Simulation summary

Formula & Case & Theory & Remark & Log10 of the reverse rate constant in s⁻¹ (250 °C) \\
\hline
bare (0001) face of ruthenium & reaction Hf(NMe2)4 → C8H23HfN4* + H* (by C-H scission; Hf(NMe2)4 = tetrakis(dimethylamido)hafnium) at a full inhibitor layer of acetic acid (bound by AcOH → C2H3O2* + ½ H2; 7.6 per nm²), less one molecule per cell,, surface cell area 1.57 nm², p = 10 Pa & transition-state theory on optB88-vdW//r2SCAN+rVV10 & not checked against measurements; a product has no bond to the surface, and might desorb; an unconfirmed saddle; with estimated vibrations & 10.7 \\